DFT results

## antiperovskite Sc$_3$InB
LDA results
formation energy from the elements: -0.42 eV atom⁻¹

## CaPaPt2P2 in P-3m1
PBEsol results
formation energy from the elements: -1.17 eV atom⁻¹

## NaNdTi$_2$O$_6$ in P-1
r2SCAN results
formation energy from the elements: -3.31 eV atom⁻¹

## KNaAl2Se4 in C2
r2SCAN+rVV10 results
formation energy from the elements: -1.24 eV atom⁻¹

## LiLa$_2$O$_2$(PO$_4$) in P2/c
r2SCAN+rVV10 results
formation energy from the elements: -3.25 eV atom⁻¹

## Pb$_2$O(CO$_3$) in C2/m
r2SCAN+rVV10 results
formation energy from the elements: -1.42 eV atom⁻¹
experiment: Pb2O(CO3) (P212121): formation enthalpy -920.5 kJ/mol (298 K)

## BiO$_2$ in Fm-3m
r2SCAN results
formation energy from the elements: -0.91 eV atom⁻¹

## Ni2Po2Br in R-3m
r2SCAN results
formation energy from the elements: -0.17 eV atom⁻¹